DFT results

Cd1 O3 V1 (space group Pnma); r2SCAN+U; calculated least direct gap 1.51 eV